compound & symmetry & theory & result \\
\hline
Zr3BN & R32 & DFT-PBEsol & elastic tensor component C$_{33}$ 273.3 GPa; elastic tensor component C$_{44}$ 93.19 GPa; Poisson's ratio from the Hill-averaged bulk and shear moduli 0.286; longitudinal wave velocity of the polycrystalline aggregate 6.565 km/s; polycrystalline shear wave velocity 3.594 km/s; θ$_D$^el 482.9 K \\
KTlSr$_2$Br$_6$ (potassium thallium strontium bromide) & R3, no. 146 & DFT-PBEsol & elastic tensor component C$_{33}$ 19.73 GPa; elastic tensor component C$_{44}$ 7.36 GPa; Poisson's ratio from the Hill-averaged bulk and shear moduli 0.369; longitudinal wave velocity of the polycrystalline aggregate 2.582 km/s; polycrystalline shear wave velocity 1.176 km/s; θ$_D$^el 117.8 K \\
YFClI & R3m, no. 160 & HSE06+D3(BJ) & elastic tensor component C$_{33}$ 35.56 GPa; elastic tensor component C$_{44}$ 9.12 GPa; Poisson's ratio from the Hill-averaged bulk and shear moduli 0.284 \\
AgLa$_2$C$_3$O$_9$F & P$\bar{6}$m2, no. 187 & DFT-PBEsol & elastic tensor component C$_{33}$ 160.2 GPa; elastic tensor component C$_{44}$ 17.67 GPa; Poisson's ratio from the Hill-averaged bulk and shear moduli 0.360; longitudinal wave velocity of the polycrystalline aggregate 5.421 km/s; polycrystalline shear wave velocity 2.539 km/s; θ$_D$^el 370.0 K \\
KGaPH & P3m1, no. 156 & DFT-PBEsol & elastic tensor component C$_{33}$ 41.28 GPa; elastic tensor component C$_{44}$ 24.59 GPa; Poisson's ratio from the Hill-averaged bulk and shear moduli 0.224; longitudinal wave velocity of the polycrystalline aggregate 4.978 km/s; polycrystalline shear wave velocity 2.968 km/s; θ$_D$^el 363.4 K \\
Hf4CoP & I422 & DFT-PBEsol & elastic tensor component C$_{33}$ 201.8 GPa; elastic tensor component C$_{44}$ 66.73 GPa; direction-averaged Drude plasma frequency 2.637 eV; free-carrier plasma energy in the ab plane 2.495 eV; intraband plasma frequency ω$_p$ (E ∥ c) 2.901 eV; ⟨ρλ⟩ (orientational average) 17.75 10⁻¹⁶ Ω m² \\
Ba$_2$CuO$_2$F & R$\bar{3}$m, no. 166 & vdW-DF-cx & elastic tensor component C$_{33}$ 43.15 GPa; elastic tensor component C$_{44}$ 14.77 GPa; Poisson's ratio from the Hill-averaged bulk and shear moduli 0.373; longitudinal wave velocity of the polycrystalline aggregate 3.567 km/s; polycrystalline shear wave velocity 1.605 km/s; θ$_D$^el 193.8 K \\
NaGaS$_2$ (sodium gallium sulfide) & I4/mcm, no. 140 & HISS & elastic tensor component C$_{33}$ 115.8 GPa; elastic tensor component C$_{44}$ 6.43 GPa; maximum phonon frequency at Γ (simulation cell) 408.6 cm^-1; Poisson's ratio from the Hill-averaged bulk and shear moduli 0.308 \\